Computed values

GaHf2Sb3 in P-4m2, neutral antimony vacancy (8-fold site), 24-atom simulation cell, with respect to the elemental phases
functional: MACE-MPA-0 (machine-learned potential)
defect formation enthalpy ΔHf: 1.91 eV

Hf2SrBaO6 in Cmmm, neutral hafnium vacancy, 30-atom simulation cell, with respect to the elemental phases
functional: SevenNet-0+D3(BJ) (machine-learned potential)
defect formation enthalpy ΔHf: 16.84 eV

YSe in I4/mmm, neutral Se vacancy, under -2% of biaxial strain in the (001) plane, 32-atom cell, Y-rich
functional: LDA
remark: doubtful: it includes the strain energy of another functional's geometry
defect formation enthalpy ΔHf: 0.11 eV

SnSi7 in P-43m, neutral tin vacancy, 64-atom supercell, Sn-rich conditions
functional: LDA
remark: doubtful: it includes the strain energy of another functional's geometry
defect formation enthalpy ΔHf: 3.21 eV

Zr2GeSiO8 in I-4, neutral silicon on the zirconium site (site 2 of 2), 24-atom simulation cell, with respect to the elemental phases
functional: PBE
defect formation enthalpy ΔHf: 5.41 eV

Al6Pt3Co in P3m1, neutral aluminum vacancy (site 1 of 6), 30-atom simulation cell, with respect to the elemental phases
functional: PBEsol
defect formation enthalpy ΔHf: 3.15 eV

MoSi2-type Al2Fe, neutral hydrogen at an interstitial site, 27-atom simulation cell, with respect to the elemental phases
functional: PBE
remark: doubtful: it includes the strain energy of another functional's geometry
defect formation enthalpy ΔHf: 0.62 eV

TlGeI3 in Cmcm, neutral germanium vacancy, 30-atom simulation cell, with respect to the elemental phases
functional: PBE
remark: doubtful
defect formation enthalpy ΔHf: 1.33 eV

rutile RuO2, neutral carbon at an interstitial site, 24-atom supercell, Ru-rich conditions
functional: PET-MAD-S 1.6 (machine-learned potential)
defect formation enthalpy ΔHf: 2.85 eV

SnSiO4 in C2221, neutral copper at an interstitial site, 24-atom simulation cell, with respect to the elemental phases
functional: SevenNet-l3i5+D3(BJ) (machine-learned potential)
defect formation enthalpy ΔHf: 1.38 eV

Zn5S3SeTe in Cm, neutral sulfur vacancy (site 3 of 3), 30-atom simulation cell, with respect to the elemental phases
functional: r²SCAN
remark: doubtful: it includes the strain energy of another functional's geometry
defect formation enthalpy ΔHf: 4.17 eV

Al2GaIn2P5 in Cm, neutral indium on the aluminum site (site 1 of 2), 30-atom simulation cell, with respect to the elemental phases
functional: MACE-MPA-0 (machine-learned potential)
defect formation enthalpy ΔHf: 0.76 eV